Calculations on BaCaPBr (space group R-3m, rhombohedral) with DD-r2SCANH yield a theoretical E_gap of 3.51 eV.

Calculations on YLu2TaO7 (space group Cmcm, orthorhombic) with MACE-MPA-0 (machine-learned potential) yield a bulk modulus of 172 GPa.